First-principles data

When the reaction La-O + H2S → La-SH + H-O of one molecule with one La-O bond in La2Si2O7 glass (one bond picked for a low TS: La–O = 2.41 Å, attacked La CN 7 (O), leaving O with 1 Si and 2 La, angles to bond 97° and 121°, in the product) is calculated with r2SCAN+rVV10 (remark: a learned potential made the glass; other bonds change too; the attacked bond doesn't fully break), the distance from the attacked La to the leaving O is 2.70 Å, the distance from the attacked La to the molecule's S is 3.41 Å, the distance from the molecule's S to the transferred H is 2.11 Å and the distance from the leaving O to the transferred H is 1.00 Å.